First-principles data

## antifluorite dilithium telluride, at 6 GPa
DFT (PBE) results
softest optical mode frequency at q = 0 (negative if unstable): 325.7 cm⁻¹
average high-frequency dielectric constant: 5.302
n∞ (orientational average): 2.303
refractive index difference ne − no: 0.000

## L12 Au3Ni (Pm-3m), at 2 GPa
DFT (PBE) results
softest optical mode frequency at q = 0 (negative if unstable): 85.10 cm⁻¹